First-principles data

When gaseous TeH(NCO)⁻ (doublet, anion of: hydrido(isocyanato)tellurium) is calculated with ωB97X-D3(BJ), the interatomic distance d(Te-H) is 1.648 angstrom, the interatomic distance d(Te-N) is 2.637 angstrom and the H–Te–N valence angle is 79 degrees. When Mn on In's site in bixbyite In2O3 (Ia-3) (charge +1, spin 3/2, on the In site with 6 O at a mean 2.18 Å, about S6 symmetry, nucleus: O with 1 Mn at 1.96 Å and 3 In at 2.21 to 2.28 Å, 1.96 Å from the atom with the most spin, mean of 6 alike) is calculated with PBEsol on HSE06 geometries, the isotropic hyperfine interaction with the oxygen-17 nucleus is -0.67 MHz, the ¹⁷O anisotropic hfi parameter (A∥ − a)/2 is 2.54 MHz, the ¹⁷O quadrupole coupling constant is -3.42 MHz and the Voronoi spin population of the atom is 0.006 electrons. When the reaction RuCp2 → Ru(C5H5)* + C5H5* (RuCp2 = bis(cyclopentadienyl)ruthenium) on Cu2O(100) with 5.6 bridging OH/nm² (model of native copper oxide) (1.43 nm² surface unit cell) is calculated with rev-vdW-DF2//r2SCAN+rVV10 (remark: r2SCAN+rVV10 missed its lab check on barriers), the ΔE‡ (from the adsorbed state) is 2.73 eV and the transition-state level, with the zero of energy at the separated reactants is 2.07 eV. When the reaction 1/2 H2(g) → H(surface) on initially bare Ir(100), after adsorbing 0.9 H per nm² (1.18 nm² cell) is calculated with rev-vdW-DF2//r2SCAN+rVV10 (remark: r2SCAN+rVV10 missed its lab check), the ΔEr averaged over coverage from 0 to this value is -0.63 eV. We ran PBEsol ΔSCF on r2SCAN+rVV10 geometries on an Al atom (bonded to 3 Cl, and to 3 O of the surface) of intact adsorbed AlCl3 on 4H-SiC(0001), with one OH on each top Si atom (coverage 1.02 per nm²) (remark: not checked against measurements; an idealized termination) and found that its Al 2p3/2 chemical shift referenced to the aluminum atom bonded to 3 Cl in the free AlCl3 molecule is -2.92 eV. We ran rev-vdW-DF2 on the reaction SiClN(CH3)2* → N(CH3)2* + SiCl* on Si-terminated tetragonal WSi2(112) and found that its stretched N-Si bond length in the TS geometry (bond breaking) is 2.51 angstrom, its absolute value of the transition-state imaginary frequency, frozen slab is 44 cm⁻¹, its Bader charge on the adsorbate in the transition state (net) is -0.76 e and its ZPE correction to the forward barrier is -0.04 eV. We ran r2SCAN+rVV10 on anti-aligned bilayer ZrSe2 under interlayer sliding (initial stacking AbC AcB, final stacking AbC BaC) (biaxial strain ε = -2%, site order: bottom to top, uppercase = anion) (remark: not checked against measurements) and found that its energy per unit length of a shear soliton (FK model) is 0.650 eV/nm, its tensile domain wall energy (Frenkel-Kontorova model) is 1.042 eV/nm and its Frenkel–Kontorova width of a tensile-type domain wall is 7.45 nm. We ran DFT (PBEsol) on Co80Si20 in amorphous form (melt-quenched, begun with parallel moments) (remark: a learned potential made the glass) and found that its approximate fraction of the projected DOS at the Fermi energy on Co atoms is 99 % and its approximate fraction of the projected DOS at the Fermi energy on Si atoms is 1 %. We ran ωB97M-V//ωB97X-D3(BJ) on the gas-phase dissociation NiCl2(OMe2)⁻ (in loosely held pieces) → NiCl(OMe2)⁻ (as loosely held pieces) + Cl (remark: not checked against measurements; a ground state's spin is unsure) and found that its dissociation energy D_0 is 5.35 eV. When the band of the Si-N stretch of NH bonded to Al and Si (mixed with the skeletal bend at Si bonded to three C and N; bend of NH bonded to three Al; one mode per cell) at the reacting site after the step N-H* + SiMe3(NMe2) → N-SiMe3* + HNMe2 on (10-10) surface of AlN with one NH2 group bonded to each outermost aluminum and one hydrogen atom to each outermost nitrogen (0.9 nm² supercell) is calculated with rev-vdW-DF2 (remark: not checked against measurements; the product may have lower forms), the IR band intensity per simulation cell (electric field along the surface normal) is 61 km/mol. We ran transition-state theory on rev-vdW-DF2//r2SCAN+rVV10 on methoxo(methyl)bis(methylcyclopentadienyl)hafnium adsorbed on a full inhibitor layer of (dimethylamino)trimethylsilane (bound by SiMe3(NMe2) → SiC5H14N* + ½ H2; 1.9 per nm²), less one molecule per cell, on clean ruthenium (0001) surface (1.57 nm² periodic slab, gas held at 10 Pa) (remark: not checked against measurements; with estimated vibrations) and found that its log10(θ) at adsorption-desorption equilibrium for the intact molecule, 250 °C, reactions ignored is -5.6. We ran HSE06 on r2SCAN geometries on an O atom (bonded to 1 In and 3 Zn; 3.01 Å from the defect) at an O vacancy holding one H (charge +1; as H on metal; the missing O was bonded to 4 Zn; nearest metals Zn at 1.8 Å, Zn at 1.8 Å, Zn at 2.4 Å, Zn at 2.9 Å and Zn at 3.1 Å) in a-In-Zn-O (cation ratio In:Zn = 1:5) (remark: such values missed their lab check; a learned potential made the glass) and found that its NQCC C_Q for ¹⁷O is -3.14 MHz. When gaseous Mo(O)Me (name: methyloxomolybdenum) is calculated with B2GP-PLYP-D3(BJ)//ωB97X-D3(BJ) (remark: not checked against measurements; spin-contaminated), the EA_vert is 0.93 eV. When MgCp2 adsorbed on Si(111), with one H on each top Si atom (molecular adsorption, coverage 0.87 nm⁻²) is calculated with r2SCAN+rVV10, the Bader net charge on the adsorbed molecule or its fragments is -0.01 e and the vacuum level shift upon adsorption is -0.08 eV. When an O atom (bonded to 2 Ga and 1 Zn; to 2 Ga and 2 Zn without the defect; 3.65 Å from the defect) at an O vacancy holding two H (charge +2; as one H on metal and a hydroxyl; the missing O was bonded to 3 Ga; nearest metals Ga at 1.6 Å, Ga at 2.1 Å, Ga at 2.7 Å, Ga at 2.9 Å and In at 3.4 Å) in non-crystalline InGaZnO4 formed by cooling at 3 kelvin per picosecond is calculated with HSE06 on r2SCAN geometries (remark: such values missed their lab check; a learned potential made the glass; includes a lasting rearrangement of the glass), the NQCC C_Q for ¹⁷O is 5.94 MHz. We ran CCSD(T)//ωB97X-D3(BJ) on the gas-phase dissociative ionization e⁻ + LiMe → Li + CH3⁺ + 2 e⁻ (remark: not checked against measurements) and found that its thermochemical onset at 0 K is 11.84 eV. We ran r2SCAN+rVV10 on the etch step (*O)3SiH + HF(g) + HF(g) → (*O)2SiHF + *OH + HF(g) (HF breaking the Si-O back bond, with a second HF as the proton's relay) on α-cristobalite SiO2(101) with 4.9 Si-H per nm² (1.63 nm² supercell) (remark: not checked against measurements) and found that its ΔE_ads of the co-adsorbed reactant pair (negative if favorable) is -0.78 eV, its reaction energy ΔEr (free reactants → free products) is 0.02 eV, its ΔEr for the most favorable site identified (isolated reactants → isolated products) is -0.46 eV and its reaction energy from separated reactants to adsorbed products is -0.34 eV. When InGaZnO4 (R3m) with Si on 6.25% of the Zn sites (7.7×10²⁰ cm⁻³) (crystal with Ga and Zn in separate layers, periodic array of neutral dopants, at the undoped r2SCAN lattice, site symmetry m, no spin-orbit coupling) is calculated with LAK on r2SCAN geometries (remark: not checked against measurements), the Ω_cell × rms electron–dopant matrix element Mkk′ for k and k′ 0.60 Å⁻¹ apart at 1.09 eV from the band edge is 7 eV Å³. When a Sb-on-Ga substitution (SbGa) in wurtzite GaN (P63mc) (most stable configuration of each charge state) is calculated with r2SCAN meta-GGA (remark: not checked against measurements), the lowest diagonal component of the elastic dipole tensor in its principal axes, for charge state +2 and a Fermi level at the valence band edge (positive if it swells the crystal) is 5.6 eV, the middle principal elastic dipole moment at charge +2, Fermi level at VBM (sign convention: positive expands the crystal) is 12.3 eV and the P1 in the +2 charge state for EF = Ev (elastic dipole principal values ordered P1 ≥ P2 ≥ P3, positive for dilatation of the crystal) is 12.3 eV. When the gas-phase dissociative electron attachment e⁻ + VMe4 → VMe3 + CH3⁻ is calculated with ωB97M-V//ωB97X-D3(BJ) (remark: not checked against measurements), the thermochemical onset at 0 K is 2.09 eV. We ran r2SCAN meta-GGA on V_AlV_Y in Al3Y (P63/mmc) (remark: this method missed its lab check on diffusion in compounds) and found that its defect formation energy (effective), E_f^eff, for the on-stoichiometry crystal at 300 °C is 3.28 eV. When an O atom (bonded to 2 In and 2 Ga at 1.91 to 2.39 Å) in a-In–Ga–Zn–O with cation ratio In:Ga:Zn = 4:1:1 (melt-quench model no. 1, without defects) is calculated with r2SCAN meta-GGA (remark: such values missed their lab check; a learned potential made the glass), the NQCC C_Q for ¹⁷O is 4.50 MHz and the electric-field-gradient (EFG) asymmetry η is 0.35. When a Ba-on-Zr substitution (BaZr) in ferroelectric orthorhombic ZrO2 (atoms exchanged with reservoirs of the pure elements) is calculated with rev-vdW-DF2 with HSE06 band edges (remark: not converged with the cell's size; not checked against measurements), the defect formation energy with EF halfway between the VBM and CBM is 5.15 eV and the energetically most favorable charge state, Fermi level halfway between VBM and CBM is -2 e. We ran HSE06 hybrid DFT on migration of the Co interstitial in hexagonal La2O3 (P-3m1) (path: the lowest for long-range travel within one plane, charge 0) (remark: not checked against measurements) and found that its migration barrier is 0.66 eV. We ran one-shot HSE06 on r2SCAN+rVV10 orbitals and geometries on a substrate-free Hf0.5Zr0.5O2 film with a thickness of 6 cation layers, cut parallel to the (001) plane of the polar Pca21 crystal (polar axis c, Hf and Zr in alternate planes, with 1 × (O replaced by N on the positive face and O replaced by F on the negative face) per 26 Å² cell) (remark: not checked against measurements; the k-mesh can miss a band edge) and found that its ionization energy at the positive polar face is 8.00 eV, its ionization potential (IP) of the negative polar face is 7.55 eV, its χ (P⁺ surface) is 3.46 eV, its P− surface electron affinity is 3.01 eV and its calculated band-gap energy (counting any surface states) is 4.54 eV. We ran ωB97M-V//ωB97X-D3(BJ) on the gas-phase dissociative ionization e⁻ + SiH3CH2SiH2Me → CH3SiH2CH2SiH2 + H⁺ + 2 e⁻ (parent molecule: 1,3-disilabutane) (remark: not checked against measurements) and found that its thermochemical onset at 0 K is 17.37 eV. When WCl5 adsorbed on a full inhibitor layer of acetylacetone (enol) (bound by Hacac + OH* → C5H7O2* + H2O; 3.6 per nm²) on a-Al2O3 (7.2 OH/nm²) (1.11 nm² surface unit cell) is calculated with transition-state theory on rev-vdW-DF2//r2SCAN+rVV10 (remark: not checked against measurements; one patch of a glass that a learned potential made; the slab has a lower form; with estimated vibrations), the Arrhenius activation energy of molecular desorption at 400 °C is 0.52 eV, the log10 of the first-order rate constant for molecular desorption in s⁻¹ at 250 °C is 11.6 and the log10 of the first-order rate constant for molecular desorption in s⁻¹ at 400 °C is 12.8. We ran r2SCAN with semicore states on a Ga atom (bonded to 5 O at 1.86 to 2.11 Å) in a-In–Ga–Zn–O with cation ratio In:Ga:Zn = 2:2:1 (melt-quench model no. 3, without defects) (remark: such values missed their lab check; a learned potential made the glass) and found that its ⁷¹Ga quadrupole coupling constant (C_Q) is 20.3 MHz. We ran r2SCAN-D4/SMD//B3LYP-D4 on the aqueous cleavage of the Si-H bond of Si-H at a corner of a ten-atom cage cut from silicon and capped with H, as on a (111) face (a cluster model of silicon) by OH⁻ (with 3 extra explicit water molecules and 1 M etchant, via an associative route) (remark: this method missed its lab check) and found that its activation free energy at 25 °C (largest rise from the reactants or any earlier minimum) is 80.8 kJ/mol and its decadic logarithm of the Eyring–Polanyi rate per bond in s⁻¹ at 25 °C with etchant at 1 mol dm⁻³ is -1.4. We ran transition-state theory on r2SCAN+rVV10 on the reaction [C2H5S]* + HfCp(NMe2)3 → NMe2* + [C2H5S]Hf(C5H5)(NMe2)2 (HfCp(NMe2)3 = (cyclopentadienyl)tris(dimethylamido)hafnium) at a full inhibitor layer of ethanethiol (bound by EtSH + OH* → C2H5S* + H2O; 3.3 per nm²) on amorphous HfO2 with 6.7 OH per nm² (1.19 nm² cell, gas at 10 Pa) (remark: not checked against measurements; an unconfirmed saddle; one patch of a glass that a learned potential made; with estimated vibrations) and found that its log10 of the prefactor of the reaction from the adsorbed state in s⁻¹ at 250 °C is 10.8 and its log10 of the rate constant from the adsorbed state in s⁻¹ at 250 °C is -2.1. When Cl on O's site in amorphous In-Ga-Zn oxide (In:Ga:Zn = 4:2:3) (at an O site originally bonded to Ga at 1.89 Å, Ga at 1.92 Å, In at 2.29 Å, In at 2.30 Å) is calculated with DD-PBE0 (remark: a learned potential made the glass; not checked against measurements; one site in one model; includes a lasting rearrangement of the glass), the charge-state transition level (+/-) under the CBM is -0.75 eV. When a single W adatom on W(110) with Sn in a quarter of its top layer is calculated with transition-state theory on PBEsol with r2SCAN+rVV10's prefactor (remark: not checked against measurements; the added element's arrangement is assumed), the per-path rate constant for hopping in the lowest-barrier direction at 25 °C is 4.7e-27 s⁻¹, the per-path rate constant for hopping in the lowest-barrier direction at 100 °C is 2.8e-19 s⁻¹, the per-path rate constant for hopping in the lowest-barrier direction at 250 °C is 2e-10 s⁻¹ and the per-path rate constant for hopping in the lowest-barrier direction at 400 °C is 1.6e-05 s⁻¹.